Calculated properties

Compound & Space group & Case & Theory & Remark & Total magnetic moment per cell [μB] & Highest spin moment of any atom [μB] \\
\hline
ordered Mg$_{0.5}$Cd$_{0.5}$S$_{0.5}$Se$_{0.5}$ & Cm, No. 8 & copper substitutional on magnesium (next to 1 S and 3 Se), substitution level 1/8 & r2SCAN & doubtful: the moment doesn't fit the electron count, so bands are partly filled on this k-mesh & 0.778 & 0.300 \\
ZnCdMgO$_{3}$ & P6$_{3}$mc, No. 186 & neutral zinc vacancy, 48 atoms/cell & SCAN+rVV10 & - & 1.998 & 0.476 \\
In4Ga2PAs5 & P1 & Ti substituting for In (site 1 of 4), 1 in 12 & PBEsol & doubtful: the moment doesn't fit the electron count, so bands are partly filled on this k-mesh & 0.889 & 0.652 \\
ordered PtS$_{0.5}$SeTe$_{0.5}$ & P2$_{1}$, No. 4 & phosphorus substitutional on selenium (next to 2 Pt and 1 Te), doped with 6.25% phosphorus & LDA & doubtful: the moment doesn't fit the electron count, so bands are partly filled on this k-mesh & 0.657 & 0.191 \\
lutetium pyrosilicate & P2$_{1}$/m, No. 11 & phosphorus substitutional on oxygen (site 5 of 5), substitution level 1/28 & r2SCAN & - & 1 & 0.351 \\
ordered In$_{0.5}$Ga$_{0.5}$Se$_{0.5}$Te$_{0.5}$ & P6$_{3}$mc, No. 186 & cadmium substitutional on indium, substitution level 1/8 & LDA+U & doubtful & 0.377 & 0.020 \\
AgKCsSb & Ama2, No. 40 & neutral potassium vacancy, 32 atoms/cell & PBEsol & doubtful: the moment doesn't fit the electron count, so bands are partly filled on this k-mesh & 0.637 & 0.081 \\
V$_{2}$FeAg$_{2}$KO$_{8}$ & P$\bar{3}$, No. 147 & neutral antisite vanadium on the silver sublattice, 42 atoms/cell & r2SCAN & not the ground state & 15 & 3.716 \\
double perovskite strontium aluminum tantalate & Fm$\bar{3}$m, No. 225 & indium substitutional on strontium, doped with 25% indium & MS1 & doubtful: the moment doesn't fit the electron count, so bands are partly filled on this k-mesh & 0.874 & 0.435 \\
α-cristobalite GeO2 & P41212 & neutral Ge vacancy, 24-atom cell & PBEsol & - & 4 & 0.606 \\
ordered CuIn$_{0.5}$Al$_{0.5}$O$_{2}$ & Pmma, No. 51 & neutral indium vacancy, 32 atoms/cell & PBEsol & - & 3 & 0.275 \\
Bi$_{2}$Au$_{3}$Rb$_{2}$Fr & R$\bar{3}$m, No. 166 & germanium substitutional on bismuth, substitution level 1/8 & r2SCAN50 & - & 1 & 0.242 \\